{"compound": "GaTaO4", "space_group": "Cmmm, No. 65", "method": "DFT (r2SCAN)", "cell volume per atom [Å3/atom]": 10.9}
{"compound": "Ba2BiTaO6", "space_group": "C2/m, No. 12", "system": "-4.5% uniaxial strain along [010]", "method": "DFT (PBEsol)", "cell volume per atom [Å3/atom]": 15.2}
{"compound": "Cr2CN", "space_group": "Pmmn", "method": "PET-OMat-S (machine-learned potential)", "cell volume per atom [Å3/atom]": 8.3}
{"compound": "ordered Cd0.25Hg0.75Se", "space_group": "R3m, No. 160", "method": "Stillinger-Weber (force field)", "cell volume per atom [Å3/atom]": 28.0}
{"compound": "Sc4PAsBi2", "space_group": "P2/m, No. 10", "method": "DFT (PBEsol)", "cell volume per atom [Å3/atom]": 22.3}
{"compound": "V2Sn3S6Se4", "space_group": "P3m1, No. 156", "method": "r2SCAN+rVV10", "cell volume per atom [Å3/atom]": 22.4}
{"compound": "CSe2", "space_group": "Pbcn, No. 60", "system": "at 2 GPa", "method": "vdW-DF3-opt1", "cell volume per atom [Å3/atom]": 23.6}
{"compound": "LaCdPS", "space_group": "R-3m, No. 166", "method": "DFT (r2SCAN)", "cell volume per atom [Å3/atom]": 25.0}